First-principles data

formula & space group & case & method & remark & result \\
\hline
orthorhombic MnCo & Pnma, No. 62 & - & LDA & - & electronic DOS in a window of about ±0.2 eV centered on the Fermi energy 1.105 states/eV per atom \\
trigonal Lu$_3$PBi$_2$ & P$\bar{3}$m1, No. 164 & (0001) biaxial strain, ε$_∥$ = -2.25%, ε$_⊥$ = 0 & TASK & - & electronic DOS in a window of about ±0.2 eV centered on the Fermi energy 0.160 states/eV per atom \\
rhombohedral In$_2$Cu$_3$ & R$\bar{3}$m, No. 166 & - & r2SCAN & - & electronic DOS in a window of about ±0.2 eV centered on the Fermi energy 0.345 states/eV per atom \\
Mg4Au3In & P4/mmm & - & r2SCAN & - & electronic DOS in a window of about ±0.2 eV centered on the Fermi energy 0.288 states/eV per atom \\
rhombohedral PdZrF$_6$ & R$\bar{3}$, No. 148 & pressurized to 1.5 GPa & r2SCAN+rVV10 & - & electronic DOS in a window of about ±0.2 eV centered on the Fermi energy 1.090 states/eV per atom \\
trigonal Zr$_2$Nb$_2$CN & P3m1, No. 156 & - & AM05+SOC & - & electronic DOS in a window of about ±0.2 eV centered on the Fermi energy 0.689 states/eV per atom \\
Ba5AuZn4 & P4/mmm & +1.5% uniaxial strain along [100] & PBEsol & - & electronic DOS in a window of about ±0.2 eV centered on the Fermi energy 0.861 states/eV per atom; σ (uniaxial, tension positive) 0.476 GPa \\
hexagonal cesium copper tribromide & P6$_3$/mmc, No. 194 & - & PBEsol & - & electronic DOS in a window of about ±0.2 eV centered on the Fermi energy 0.893 states/eV per atom; spin polarisation in the vicinity of the Fermi level -35.54 %; maximum local spin moment 0.284 μ_B \\
orthorhombic Mg$_2$ZnAl & Amm2, No. 38 & - & r2SCAN & - & electronic DOS in a window of about ±0.2 eV centered on the Fermi energy 0.352 states/eV per atom; average Fermi velocity 9.581 10⁵ m/s; structural energy difference relative to the P63/mmc form -67.91 meV/atom \\
tetragonal Hg$_2$GeSiAs$_4$ & I$\bar{4}$2m, No. 121 & keeping the Hg$_2$SnSiAs$_4$ lattice & MVS & - & electronic DOS in a window of about ±0.2 eV centered on the Fermi energy 0.062 states/eV per atom \\
monoclinic FeCo$_3$Pt & P2$_1$/m, No. 11 & (001) biaxial strain, ε = -1.5% & HISS & doubtful: the cells may be in different spin or electronic states, so their differences needn't come from the stated change & electronic DOS in a window of about ±0.2 eV centered on the Fermi energy 0.227 states/eV per atom; spin polarisation in the vicinity of the Fermi level -24.50 %; maximum local spin moment 3.387 μ_B \\
rhombohedral WNb$_2$Co & R$\bar{3}$m, No. 166 & - & r2SCAN & - & electronic DOS in a window of about ±0.2 eV centered on the Fermi energy 0.983 states/eV per atom; average Fermi velocity 3.367 10⁵ m/s; spin polarisation in the vicinity of the Fermi level -4.04 %; maximum local spin moment 1.639 μ_B \\
cubic vanadium & Pm$\bar{3}$n, No. 223 & - & OFR2 & - & electronic DOS in a window of about ±0.2 eV centered on the Fermi energy 1.240 states/eV per atom \\
orthorhombic Ag$_5$Si & Amm2, No. 38 & under uniaxial strain of +1% in the [100] direction & LDA & - & electronic DOS in a window of about ±0.2 eV centered on the Fermi energy 0.312 states/eV per atom \\
tetragonal PbSnZnSe$_3$ & I4mm, No. 107 & pressurized to 1 GPa & HSE06 & doubtful: the average over energy may be far from the value at the Fermi level itself, and can even change the other way & electronic DOS in a window of about ±0.2 eV centered on the Fermi energy 0.059 states/eV per atom \\
orthorhombic BaRuN$_3$ & Pmc2$_1$, No. 26 & - & r2SCAN & - & electronic DOS in a window of about ±0.2 eV centered on the Fermi energy 0.219 states/eV per atom \\
monoclinic Pd$_5$Au & C2/m, No. 12 & - & HSE06 & - & electronic DOS in a window of about ±0.2 eV centered on the Fermi energy 0.988 states/eV per atom \\
rhombohedral Mg$_2$SnHg$_2$Te$_5$ & R3m, No. 160 & - & OFR2 & - & electronic DOS in a window of about ±0.2 eV centered on the Fermi energy 0.199 states/eV per atom \\
tetragonal MnCu$_4$Hg$_5$ & P4/mmm, No. 123 & (001) biaxial strain, ε = +2.4% & AM05 & - & electronic DOS in a window of about ±0.2 eV centered on the Fermi energy 0.372 states/eV per atom; spin polarisation in the vicinity of the Fermi level -27.56 %; maximum local spin moment 3.891 μ_B \\
rhombohedral Ti$_2$Nb$_2$C$_3$ & R$\bar{3}$m, No. 166 & - & OFR2 & - & electronic DOS in a window of about ±0.2 eV centered on the Fermi energy 0.470 states/eV per atom \\
MnFeZrGe2 & I-4m2 & at p = 6 GPa & r2SCAN & - & electronic DOS in a window of about ±0.2 eV centered on the Fermi energy 0.491 states/eV per atom; spin polarisation in the vicinity of the Fermi level 42.38 %; maximum local spin moment 2.801 μ_B \\
BaSbAs & P21/m & - & TM & doubtful & electronic DOS in a window of about ±0.2 eV centered on the Fermi energy 0.317 states/eV per atom \\
cubic KPdF$_3$ & Pm$\bar{3}$m, No. 221 & - & r2SCAN & - & electronic DOS in a window of about ±0.2 eV centered on the Fermi energy 0.259 states/eV per atom \\
Ti4CN3 & Cmmm & +1.6% uniaxial strain along [010] & r2SCAN & - & electronic DOS in a window of about ±0.2 eV centered on the Fermi energy 0.367 states/eV per atom; elastic strain energy 3.641 meV/atom; σ (uniaxial, tension positive) 7.835 GPa \\
hexagonal Ti$_3$Ni$_3$Si$_2$Ge & P$\bar{6}$, No. 174 & keeping the Ti$_3$Pd$_3$Si$_2$Ge lattice & rSCAN & - & electronic DOS in a window of about ±0.2 eV centered on the Fermi energy 0.655 states/eV per atom \\
monoclinic Ag$_2$AuIn$_4$ & C2/m, No. 12 & - & r2SCAN & - & electronic DOS in a window of about ±0.2 eV centered on the Fermi energy 0.387 states/eV per atom \\
tetragonal Co$_5$GaAl$_4$ & P4/mmm, No. 123 & - & r2SCAN+SOC & - & electronic DOS in a window of about ±0.2 eV centered on the Fermi energy 0.445 states/eV per atom \\
orthorhombic BaPd$_2$Zn$_5$ & Immm, No. 71 & - & PBEsol & - & electronic DOS in a window of about ±0.2 eV centered on the Fermi energy 0.440 states/eV per atom \\
tetragonal Y$_2$OsPt$_3$Si$_4$ & P$\bar{4}$m2, No. 115 & (001) biaxial strain, ε = +2.4% & PBEsol & - & electronic DOS in a window of about ±0.2 eV centered on the Fermi energy 0.314 states/eV per atom; elastic strain energy 15.62 meV/atom; average in-plane stress (tensile positive) 6.147 GPa \\
Ti5In2N3 & R-3m & - & BEEF-vdW & - & electronic DOS in a window of about ±0.2 eV centered on the Fermi energy 0.598 states/eV per atom \\
Ag & Fm-3m & -0.75% biaxial strain in the (111) plane & LAK & - & electronic DOS in a window of about ±0.2 eV centered on the Fermi energy 0.274 states/eV per atom; average Fermi velocity 14.44 10⁵ m/s \\
HfTiMo2Si4 & Pmm2 & at 1.5 GPa & r2SCAN+rVV10 & - & electronic DOS in a window of about ±0.2 eV centered on the Fermi energy 0.415 states/eV per atom \\